Simulation summary

1. Hf2TaSi2 (P4/mbm): r²SCAN unsigned quadrupole coupling constant (QCC) of Ta 247 MHz, maximum tantalum nuclear quadrupole resonance (NQR) frequency 52.8 MHz, silicon electric field gradient (Vzz) 1.83 ×10²¹ V/m², EFG asymmetry parameter η at the Si site 0.47
2. CuAu9In2 (P4/mmm, #123): r²SCAN (remark: metallic, and in good metals electrons carry most of the heat) B/G ratio 10.2, longitudinal wave velocity 3.07 km/s, vt 0.91 km/s, Debye velocity 1.03 km/s, Debye temp. 118 K, κL,min 0.40 W/m·K
3. ZrCoRhGa (F-43m, #216): r²SCAN formation energy -0.68 eV atom⁻¹
4. Pd7SbAs2 (I4/mmm, #139): r²SCAN Pd–As nearest-neighbor distance 2.49 Å, NN Pd–Pd separation 2.86 Å, Pd–Sb nearest-neighbor distance 2.86 Å